clean Ge(100)-p(2×2) with buckled dimers, surface Ge atom (bonded to H and 3 Ge; 0.7 Å below the adsorbate-free surface's top heavy atom) beside reacted B2H6 (rearranged), 0.78 nm⁻² coverage by r2SCAN on r2SCAN+rVV10 geometries (remark: other products may be lower) -> ground-state QTAIM charge of Ge 0.21 e, final-state partial charge on Ge from Bader analysis, including the charge of the core hole -0.02 e